We ran linear response in PBEsol on L12-ordered CuAu3 and found that its electron-phonon coupling λ is 0.18.